DFT results

transition-state theory on rev-vdW-DF2//r²SCAN+rVV10 (no better than guessing on published processes) gives the initial uptake of HfI4 after the inhibitor aniline (100 Pa; a full layer wherever it stays) on bare W(110) surface relative to amorphous SiO<sub>2</sub> with 4.1 OH nm⁻² (precursor at 10 Pa) (remark: this method missed its lab check on sticking probabilities; first steps on ideal surfaces, not a film's selectivity; one patch of a glass that a learned potential made; the reference surface relaxed to a lower form; the slab has a lower form; this approach missed its lab check on selectivity; uptake on W(110) may be too high) a log10 of the W(110)/SiO<sub>2</sub> uptake rate ratio at 150 °C of 0.0, a log10 of the W(110)/SiO<sub>2</sub> uptake rate ratio at 250 °C of 0.0 and a log10 of the W(110)/SiO<sub>2</sub> uptake rate ratio at 350 °C of 0.2.